First-principles data

Compound; Space group; System; Functional; Remark; Result
HfO₂(1̄11) (monoclinic, hydroxylated, terminal OH 2.3/nm², bridging OH 2.3/nm²); -; "band of the Hf-O stretch of O bonded to C and Hf (mixed with the antisymmetric Hf-O stretch of O bonded to C and two Hf; one mode per cell) at the reacting site after the step O-H* + Hf(OMe)4 → O-Hf(OMe)3* + MeOH, 1.3 nm² cell"; r²SCAN+rVV10; the product may have lower forms; contribution of the assigned motion to the band 45 %
ruthenium aluminide (RuAl); No. 221; substrate-free layer, 1.12 nm thick, parallel to the (111) plane, 13 atomic layers, both faces Al-terminated, with 6.5 F atoms/nm² adsorbed in an ordered layer on the top face, 300 K, current along [1-21]; RPBE on rescaled r²SCAN geometries; not checked against measurements; "conductance per unit width in the ballistic limit (Fermi energy shifted by -0.2 eV) 12.3 G₀/nm; conductance per unit width in the ballistic limit (Fermi energy shifted by -0.1 eV) 11.6 G₀/nm; conductance per unit width in the ballistic limit (Fermi energy shifted by +0.1 eV) 9.87 G₀/nm; conductance per unit width in the ballistic limit (Fermi energy shifted by +0.2 eV) 8.36 G₀/nm"
a-C:H (36 at.% H, C₉₆H₅₄); -; reaction C=C + NH3 → C(NH2)-CH of one molecule with one C=C bond, at one 1.32 Å bond picked as typical, with the attacked C bonded to 3 C, and the double bond's other C to 3 C at angles of 116° and 126° to the bond; PBE0-D3(BJ) on r²SCAN+rVV10 geometries; "the same calculation in r2SCAN+rVV10 missed its lab check on reaction energies; the glass is a bond-switching model"; energy of reaction from the separated gas molecule and glass, negative when energetically favored 1.20 eV
surface reaction cyclo[CH₂CH₂CH₂CH₂CH₂CH](ads) → cyclo[CH₂CH₂CH₂CH₂CHCH](ads) + H(ads) on Rh(100); -; -; rev-vdW-DF2; -; "d_TS(C-H), breaking bond 1.51 Å; imaginary frequency of the transition state (magnitude, rigid slab) 775 cm⁻¹; Bader charge on the adsorbate in the transition state (net) -0.02 e; ΔZPE‡ (forward) -0.12 eV"
amorphous mixed oxide of indium, gallium and zinc in the atomic proportions 5:1:6; -; O atom (neighbours Ga at 1.87 Å (which has 4 O), In at 2.13 Å (6 O), In at 2.35 Å (6 O), In at 2.43 Å (5 O)), defect-free, quenched sample 7, 1 eV broadening, energy scale calibrated to ZnO's measured peak; r²SCAN with a full core hole; "not checked against measurements; a learned potential made the glass"; "oxygen K-edge photoabsorption cross section at peak 1 of 3 0.87 Mb; X-ray absorption cross-section σ at the 2nd of 3 O K-edge peaks 0.68 Mb; O K-edge XAS peak height (absolute cross section, 3rd of 3 peaks) 0.93 Mb"
bare zinc-blende ZnS(110); -; "O atom (bonded to H and C, and to Zn of the surface; donating an H bond to S) of intact adsorbed EtOH, coverage 0.82 per nm²"; HSE06 ΔSCF on r²SCAN+rVV10 geometries; not checked against measurements; O 1s binding energy shift referenced to O bonded to H and C in gaseous ethanol -0.10 eV
organosilicate glass (SiCOH) in porous form (methyl:Si = 2:3, cell formula Si₂₇C₁₈O₄₅H₅₄); -; reaction Si-O + CH3OH → Si-OCH3 + H-O of one molecule with one Si-O bond, at one 1.64 Å bond picked for a low transition state, with the attacked Si bonded to 3 O and 1 C, and the leaving O to 2 Si at an angle of 128° to the bond; transition-state theory on r²SCAN+rVV10; "not checked against measurements; the glass is a bond-switching model; no tunnelling or back reaction"; "log10 of the frequency factor in s⁻¹ at 25 °C, zero-point term included 13.0; log10 of the rate constant in s⁻¹ from the pre-reaction complex at 400 °C 2.7; decadic logarithm of the rate in s⁻¹, normalised per bond, with the dissolved molecules in equilibrium with 1 bar of gas at 400 °C -1.4; log10 of the frequency factor in s⁻¹ at 400 °C, zero-point term included 12.3; log10 of the rate constant in s⁻¹ from the pre-reaction complex at 900 °C 6.6; decadic logarithm of the rate in s⁻¹, normalised per bond, with the dissolved molecules in equilibrium with 1 bar of gas at 900 °C 1.5"
gaseous InCl3; -; name: indium trichloride; binary-encounter-Bethe (BEB) theory on Hartree-Fock orbitals with an ωB97M-V threshold; this method missed its lab check; peak electron-impact TICS 12.4 Å²
hafnon (hafnium silicate); -; silicon-on-hafnium antisite paired with titanium on the hafnium site, charge +1, spin 1/2, about C1 symmetry; r²SCAN on HSE06 geometries; -; "spin population summed over all Hf atoms -0.01 electrons; spin population summed over all O atoms 1.03 electrons; spin population summed over all Si atoms -0.02 electrons; spin population summed over all Ti atoms 0.00 electrons"
w-aluminum nitride; -; beryllium on the aluminum site paired with a missing aluminum atom, charge -1, spin 3/2, about Cs symmetry, nucleus: Al with 4 N at 1.85 to 1.90 Å, 3.79 Å from the atom with the most spin, mean of 2 alike; PBEsol on HSE06 geometries; "a state with opposed spins is lower; the ground state is unsure"; "²⁷Al nuclear quadrupole coupling constant (NQCC) -3.64 MHz; site spin magnetisation (Voronoi-cell integration) 0.003 electrons"
clean monoclinic ZrO₂(1̄11) surface; -; "W atom (in Cl5W; bonded to 5 Cl, and to O of the surface) of reacted WCl6 (split into Cl5W (on O and Zr) and Cl (on Zr)), coverage 0.75 per nm²"; HSE06 ΔSCF on r²SCAN+rVV10 geometries; "its lab check passed, but had no case like this; its calibration, in a metal, may not carry over; other products may be lower; less sure, as electrons probably drifted into a level that the hole pulls down; functionals disagree widely; less sure for a transition metal in a compound"; W 4f7/2 binding energy (referenced to the vacuum level of the adsorbate-free surface, calibrated to one measured line) 41.83 eV
Fe(110) with an adatom; -; reaction Fe* + 2 HCl(g) + 2 pyridine(g) → FeCl2(py)2(g) + H2(g) (py = pyridine) at the added Fe atom (originally bonded to 4 Fe), 1.44 nm² cell; rev-vdW-DF2//r²SCAN+rVV10; not checked against measurements; overall energy of reaction per atom etched -2.26 eV